Computed values

With LAK on r²SCAN geometries, we obtain for an O atom (bonded to 1 In and 3 Zn; 3.54 Å from the defect) at interstitial H (charge +1; as a hydroxyl; nearest metals In at 2.6 Å, Zn at 2.6 Å, In at 2.7 Å, In at 2.7 Å and In at 3.0 Å) in amorphous In-Zn-O with In:Zn = 2:1 (remark: such values missed their lab check; a learned potential made the glass; includes a lasting rearrangement of the glass) a quadrupole coupling C_Q of ¹⁷O of -1.33 MHz.
Calculations on an O atom (bonded to 3 In and 1 Ga; 3.61 Å from the defect) at an O vacancy holding one H (charge -1; as H on metal; the missing O was bonded to 2 In and 1 Ga; nearest metals Ga at 1.7 Å, In at 1.8 Å, In at 2.2 Å, Ga at 3.1 Å and Ga at 3.4 Å) in amorphous multicomponent oxide with In, Ga and Zn cations in a mole ratio of 3:2:1 with HSE06 on r²SCAN geometries (remark: such values missed their lab check; a learned potential made the glass; it may ionize in a larger cell; metals trap two of the electrons, and in HSE06 such forms are almost never as stable as charge +1) yield a quadrupole coupling C_Q of ¹⁷O of -1.97 MHz.